ZrSnS3 [Pnma] by r2SCAN+D4 (remark: the highest polar mode's) → zone-center transverse-optic mode frequency ω<sub>TO</sub> 335 cm-1
rock-salt rubidium chloride [Fm-3m] by HSE06+D3 → zone-center transverse-optic mode frequency ω<sub>TO</sub> 126 cm-1 [experimental value: zone-centre TO phonon = 116 cm⁻¹ (infrared reflectivity oscillator fit)]
Mn3O4 [I41/amd] by HSEsol (remark: the highest polar mode's) → zone-center transverse-optic mode frequency ω<sub>TO</sub> 624 cm-1
rock-salt LiBr [Fm-3m] by revPBE+D3 → zone-center transverse-optic mode frequency ω<sub>TO</sub> 206 cm-1 [experimental value: zone-centre TO phonon = 170.9 cm⁻¹ (300 K)]
scheelite-type BaMoO4 [I41/a] by PBE0 (remark: the highest polar mode's) → zone-center transverse-optic mode frequency ω<sub>TO</sub> 829 cm-1
zircon-type yttrium vanadate by PBEsol (remark: the highest polar mode's) → zone-center transverse-optic mode frequency ω<sub>TO</sub> 816 cm-1
potassium fluoride (KF) [Fm-3m] by PET-OMAD, harmonic, on a structure that the potential relaxed and DFT didn't → zone-center transverse-optic mode frequency ω<sub>TO</sub> 174 cm-1 [experimental value: zone-centre TO phonon = 190 cm⁻¹ (cubic)]
rock-salt magnesium monosulfide [Fm-3m] by PET-OMat, harmonic, on a structure that the potential relaxed and DFT didn't → zone-center transverse-optic mode frequency ω<sub>TO</sub> 231 cm-1 [experimental value: zone-centre TO phonon = 237 cm⁻¹ (NaCl type)]